Calculated properties

Task: estimate the r2SCAN and r2SCAN+rVV10 result for GeSiS3 (space group P2_1/c).
Answer: highest polar longitudinal optical phonon frequency 626 1/cm

Q: What does r2SCAN and r2SCAN+rVV10 give for BiInTe (space group Pnma)?
A: The highest polar longitudinal optical phonon frequency is 177 1/cm.

Q: What does r2SCAN meta-GGA give for GaCu2BSe4 (space group I-4)?
A: The highest polar longitudinal optical phonon frequency is 543 1/cm.

Task: estimate the r2SCAN+rVV10 and HSE06 result for C10H10CuN6O6 (space group P-1).
Answer: highest polar longitudinal optical phonon frequency 3246 1/cm

Q: What does r2SCAN and r2SCAN+rVV10 give for BiRbS2 (space group R-3m)?
A: The highest polar longitudinal optical phonon frequency is 269 1/cm.

Task: estimate the r2SCAN and r2SCAN+rVV10 result for TaAgRb2S4 (space group Fddd).
Answer: highest polar longitudinal optical phonon frequency 423 1/cm

Task: estimate the r2SCAN meta-GGA result for Nb2Pt3S8 (space group Pbam).
Answer: highest polar longitudinal optical phonon frequency 405 1/cm

Task: estimate the r2SCAN and r2SCAN+rVV10 result for ordered CuGaTe1.5S0.5 (space group C2).
Answer: highest polar longitudinal optical phonon frequency 329 1/cm